Crystal  Space group  Theory  Result
orthorhombic BaLaHfTaO4N2  Cmc21, No. 36  r²SCAN+rVV10  magnetic moment 0.0 μB/atom
orthorhombic PbP2N4  Pna21, No. 33  r²SCAN+rVV10  magnetic moment 0.0 μB/atom
2H-LaBr2  P63/mmc  r²SCAN+D4  barrier to sliding 0.83 meV/Å²; barrier to sliding, at the harder gap if there are two 0.83 meV/Å²
monoclinic SrCaMgTeO6  Pc, No. 7  DFT (r2SCAN)  bulk modulus 135 GPa